r2SCAN gives Y5Ag2In4 (space group Pbam) a V/N of 25.2 Å3/atom.

r2SCAN predicts that Sr3Pt2Cu4 (space group C2/m) has an elastic modulus c11 of 95.1 GPa, an elastic modulus c12 of 51.6 GPa, an elastic modulus c13 of 40.1 GPa, an elastic modulus c22 of 120 GPa, an elastic modulus c23 of 53.8 GPa and an elastic modulus c33 of 103 GPa.

r2SCAN predicts that Sr2Au4AlGe3 (space group P-4m2) has a NN Au–Ge separation of 2.57 Å, a NN Au–Al separation of 2.62 Å and a NN Sr–Ge separation of 3.36 Å.

r2SCAN gives Sr3Pt4Ge2 (space group C2/m) a PDOS(EF) of strontium 4d orbitals per eV per atom of Sr of 0.26, a PDOS(EF) of platinum 5d orbitals per eV per atom of Pt of 0.25, a PDOS(EF) of germanium 4s orbitals per eV per atom of Ge of 0.056 and a PDOS(EF) of germanium 4p orbitals per eV per atom of Ge of 0.46.